Computed values

Within DFT-PBEsol, the point defect P_S in a sheet of Pt3SSe5 (1 out of 4) is found to have a substitution energy of 0.91 eV.

Within r²SCAN+rVV10, the point defect Sb_Te in PbSnSe2Te (R3m, no. 160) (1 out of 7) (remark: doubtful: it includes the strain energy of another functional's geometry) is found to have a substitution energy of 0.78 eV.

The point defect Sb_Te (next to 3 Pt) in HfPtSe2Te2 (P3m1, no. 156) (1 out of 8) was studied in PET-OMat-S (machine-learned potential) (remark: doubtful: it includes the strain energy of another functional's geometry), where its substitution energy equals 0.44 eV.

The point defect Sn_Cd in MgCdZn2O4 (magnesium cadmium zinc oxide) (Amm2, no. 38) (1 out of 4) was studied in DFT-r2SCAN, where its substitution energy equals -0.04 eV.

Te substituting for P (next to 1 Mo, 4 Ta and 1 W) in Ta2WMoP4 (Amm2) (1 in 12) was studied in r²SCAN+D3(BJ) (remark: doubtful: it includes the strain energy of another functional's geometry), where its substitution energy equals 3.23 eV.

Within r²SCAN+rVV10, the point defect Br_Se in MoSeTe (P-6m2, no. 187) (1 out of 8) (remark: doubtful: it includes the strain energy of another functional's geometry) is found to have a substitution energy of 0.93 eV.

The point defect N_S (site 2 of 3) in TiS3 (titanium sulfide) (P21/m, no. 11) (1 out of 24) was studied in r²SCAN+D3(BJ), where its substitution energy equals 2.73 eV.

A vanadium dopant on a Ta site in TaSiC2 (P63mc, no. 186) (1 out of 8) was studied in DFT-PBEsol (remark: doubtful: it includes the strain energy of another functional's geometry), where its substitution energy equals -0.01 eV.

The point defect Ge_Ga (next to 4 Bi) in InGa2SbBi2 (P3m1, no. 156) (1 out of 8) was studied in PET-OMAD-S (machine-learned potential), where its substitution energy equals 0.41 eV.

Within DFT-PBE, the point defect Y_Ba in Ba2NbRuO6 (barium niobium ruthenium oxide) (Fm-3m, no. 225) (1 out of 8) is found to have a substitution energy of -0.09 eV.

Within PBE+D3(BJ), the point defect Sb_Se in ZrSnS3Se (P3m1, no. 156) (1 out of 4) is found to have a substitution energy of 1.48 eV.

Within DFT-PBEsol, the point defect B_C in NbMoCN (P3m1, no. 156) (1 out of 9) is found to have a substitution energy of 0.60 eV.

The point defect Sn_Si (site 1 of 2) in GeSi3O8 (C2, no. 5) (1 out of 6) was studied in DFT (LDA) (remark: doubtful: it includes the strain energy of another functional's geometry), where its substitution energy equals 5.24 eV.

Within DFT-PBE, the point defect Sn_Ge (7-fold site) in Pt5NiGe3Si (Amm2, no. 38) (1 out of 9) (remark: doubtful: it includes the strain energy of another functional's geometry) is found to have a substitution energy of 0.59 eV.

Li substituting for Ni in NiAgCu2Al2 (P4mm) (1 in 4) was studied in PET-OMat-S (machine-learned potential), where its substitution energy equals 0.33 eV.

Within r²SCAN+rVV10, the point defect Cl_C (next to 6 Zr) in Zr3TiC4 (zirconium titanium carbide) (Pm-3m, no. 221) (1 out of 16) (remark: doubtful: it includes the strain energy of another functional's geometry) is found to have a substitution energy of 0.27 eV.

Ga substituting for Ge in GeSSe (C2) (1 in 12) was studied in PET-OMat-S (machine-learned potential), where its substitution energy equals -0.29 eV.

The point defect P_Te in W2Se3Te (P3m1, no. 156) (1 out of 4) was studied in PBE+D3(BJ), where its substitution energy equals 0.21 eV.

Within DFT-r2SCAN, the point defect In_Si (site 1 of 5) in Co2Ni2Si7Ge (Fmm2, no. 42) (1 out of 14) is found to have a substitution energy of 1.55 eV.

The point defect In_Si (site 1 of 2) in HfZrSi2O8 (I-4, no. 82) (1 out of 4) was studied in DFT-PBE, where its substitution energy equals 6.13 eV.

Within DFT-PBEsol, Ge substituting for Si in MnCoAlSi (F-43m) (1 in 8) is found to have a substitution energy of 0.96 eV.

As substituting for Si (next to 1 Pd, 5 Pt and 2 Si) in Pt3PdGeSi3 (Pm) (1 in 12) was studied in DFT-PBE (remark: doubtful: it includes the strain energy of another functional's geometry), where its substitution energy equals 0.89 eV.

The point defect N_S (site 1 of 2) in Pb4S3Se (P4/mmm, no. 123) (1 out of 12) was studied in DFT-PBEsol, where its substitution energy equals 3.34 eV.

The point defect P_Se in Pb3SnSeTe3 (P4/mmm, no. 123) (1 out of 4) was studied in DFT-PBE, where its substitution energy equals 1.67 eV.

Within PET-MAD-S 1.6 (machine-learned potential), the point defect I_S (3-fold site) in Sb2S3 (R-3m, no. 166) (1 out of 21) (remark: doubtful: it includes the strain energy of another functional's geometry) is found to have a substitution energy of -0.13 eV.

Within DFT-r2SCAN, the point defect Al_Si (next to 4 Si and 4 Ti) in Ti3WSi8 (titanium tungsten silicide) (Pm, no. 6) (1 out of 32) (remark: doubtful: it includes the strain energy of another functional's geometry) is found to have a substitution energy of -0.28 eV.

The point defect Bi_Ge in ZrTiGe2O8 (Immm, no. 71) (1 out of 6) was studied in PET-OMat-S (machine-learned potential), where its substitution energy equals 2.59 eV.

The point defect Si_Ga (site 1 of 2) in Ga2AlN3 (gallium aluminum nitride) (P63mc, no. 186) (1 out of 12) was studied in PW91 (remark: doubtful: it includes the strain energy of another functional's geometry), where its substitution energy equals 0.23 eV.

The point defect Bi_Si in Cu2HgSiSe4 (I-4, no. 82) (1 out of 4) was studied in SevenNet-l3i5+D3(BJ) (machine-learned potential), where its substitution energy equals 0.91 eV.

The point defect O_As (site 2 of 4) in Ge3As4 (P31c, no. 159) (1 out of 16) was studied in DFT-r2SCAN, where its substitution energy equals -0.73 eV.

Within DFT-r2SCAN, the point defect Ge_Al in In2Ga3AlAs6 (indium gallium aluminum arsenide) (P3m1, no. 156) (1 out of 4) is found to have a substitution energy of 1.70 eV.

Within DFT-PBEsol, In substituting for Zn (site 4 of 4) in Zn3S2Se (R3) (1 in 12) is found to have a substitution energy of 1.54 eV.